Simulation summary

According to r2SCAN+rVV10, Hg1 O3 V1 (P1̄) has an atomic volume of 14.0 Å3/atom.
According to r2SCAN, WRuB2 (Amm2) has an atomic volume of 10.0 Å3/atom.
According to r2SCAN, Au1 Ba1 Pb3 (Cmmm) has an atomic volume of 32.7 Å3/atom.
According to r2SCAN, Au1 Na3 O1 (Pm3̄m) has an atomic volume of 18.7 Å3/atom.
At the r2SCAN level, BaNi2Ge (Pmmn) shows an atomic volume of 26.7 Å3/atom.
At the rev-vdW-DF2 level, Ac1 Sb1 Te1 (P4/nmm) shows an atomic volume of 33.6 Å3/atom.
According to r2SCAN, Ba2 F2 Ge1 S3 (Pnma) has an atomic volume of 23.0 Å3/atom.
According to r2SCAN, Ga1 Lu1 O4 Zn1 (P2/m) has an atomic volume of 11.9 Å3/atom.
At the HSE06 level, As1 Bi1 Ca1 Sr1 Zn1 (P3m1) shows an atomic volume of 28.5 Å3/atom.
According to r2SCAN, Be1 Co1 Li2 P2 (P4̄m2) has an atomic volume of 12.7 Å3/atom.
At the r2SCAN level, Cu1 K1 Pt1 S3 (Cmcm) shows an atomic volume of 20.6 Å3/atom.
According to r2SCAN, Ba1 Ca1 H6 Rh2 (P4/mmm) has an atomic volume of 10.8 Å3/atom.
According to r2SCAN+rVV10, K1 Na1 P2 Zn2 (Pmma) has an atomic volume of 21.9 Å3/atom.
At the r2SCAN level, Ca6 N2 Se1 Sn1 (P4/mmm) shows an atomic volume of 22.4 Å3/atom.
According to HSE06+D3, Br2 Ge2 Sb1 Se1 (P3̄m1) has an atomic volume of 26.7 Å3/atom.
At the PBEsol level, Lu4 Os1 (I4/mmm) shows an atomic volume of 24.0 Å3/atom.